At the r2SCAN+rVV10 level, rhombohedral LuClAt2 (R3m, No. 160) (remark: doubtful) shows an effective mass of electrons of 0.52 m_0.
At the r2SCAN level, Ta6NbWC4N4 (Fmm2) (+2% uniaxial strain along [010]) shows a density of states within about 0.4 eV of the Fermi energy of 0.426 states/eV per atom, an energy difference ΔE with respect to the unstrained lattice of 6.726 meV atom⁻¹ and a σ (uniaxial, tension positive) of 9.711 GPa.